DFT results

Compound & Case & Method & Remark & Result \\
\hline
amorphous In-Zn oxide (In:Zn = 1:1) & O atom (bonded to 2 In and 2 Zn; 3.78 Å from the defect) at an O vacancy (charge +2; the missing O was bonded to 1 In and 3 Zn; nearest metals Zn at 2.0 Å, Zn at 2.2 Å, Zn at 2.5 Å, In at 2.6 Å and Zn at 3.4 Å) & DFT (r2SCAN) & not checked against measurements; a learned potential made the glass; without the cell's charged background, about 0.2 eV higher per unit of positive charge; with the core hole its sign may differ & initial-state O 1s core-level binding energy shift relative to the O average in the defect-free film -0.12 eV; ΔE$_B$(O 1s, initial state) with respect to the same site in the defect-free cell -0.07 eV \\
amorphous mixed oxide of indium, gallium and zinc in the atomic proportions 2:1:2 & O atom (bonded to 2 In and 1 Zn; 3.53 Å from the defect) at interstitial H (charge +1; as a hydroxyl; nearest metals In at 2.6 Å, Zn at 2.7 Å, In at 2.7 Å, In at 2.7 Å and In at 2.8 Å) & HSE06 on r2SCAN geometries & such values missed their lab check; a learned potential made the glass & ¹⁷O NMR quadrupolar coupling parameter C_Q 5.16 MHz \\